{"compound": "bare (0001) face of ruthenium", "system": "reaction Ru(chd)(CO)3 → Ru(chd)(CO)2* + CO* (Ru(chd)(CO)3 = tricarbonyl(1,3-cyclohexadiene)ruthenium) at a full inhibitor layer of ethanol (bound by EtOH → C2H5O* + ½ H2; 5.7 per nm²), supercell area of 1.57 nm²", "method": "r2SCAN+rVV10", "remark": "the inhibitors move aside, over an unknown barrier", "shorter reacting Ru-C distance at the transition state [angstrom]": 1.87, "longer of the two reacting Ru-C distances at the TS [angstrom]": 2.75}
{"compound": "bare (111) face of copper", "system": "reaction Ru(tmm)(CO)3 → Ru(tmm)(CO)2* + CO* (Ru(tmm)(CO)3 = tricarbonyl(trimethylenemethane)ruthenium) at a full inhibitor layer of pyridine (bound by pyridine → C5H4N* + ½ H2; 4.7 per nm²), supercell area of 1.48 nm²", "method": "r2SCAN+rVV10", "remark": "a surface atom is drawn up, over an unknown barrier; an unconfirmed saddle", "reacting Ru-C distance at the transition state [angstrom]": 2.84, "reacting C-Cu distance at the transition state [angstrom]": 1.86}
{"compound": "bare NiSi(010), in the setting Pnma, whose b is the shortest axis", "system": "reaction Ru(tmm)(CO)3 → Ru(tmm)(CO)2* + CO* (Ru(tmm)(CO)3 = tricarbonyl(trimethylenemethane)ruthenium) at a full inhibitor layer of aniline (bound by aniline → C6H6N* + H*; 2.7 per nm²), less one molecule per cell,, 1.13 nm² cell", "method": "r2SCAN+rVV10", "remark": "other bonds change too; the slab has a lower form", "reacting Ru-C distance at the transition state [angstrom]": 2.64, "reacting Ru-Si distance at the transition state [angstrom]": 2.44, "reacting C-Si distance at the transition state [angstrom]": 1.89}
{"compound": "clean (100) surface of TiN", "system": "reaction Ru(tmm)(CO)3 → Ru(tmm)(CO)2* + CO* (Ru(tmm)(CO)3 = tricarbonyl(trimethylenemethane)ruthenium) at a full inhibitor layer of N,N-dimethylaniline (bound by PhNMe2 → C8H10N* + ½ H2; 2.2 per nm²), less one molecule per cell,, supercell area of 1.78 nm²", "method": "r2SCAN+rVV10", "remark": "its electronic state is in doubt", "reacting Ru-C distance at the transition state [angstrom]": 2.60, "reacting Ru-Ti distance at the transition state [angstrom]": 3.13, "reacting C-Ti distance at the transition state [angstrom]": 2.24}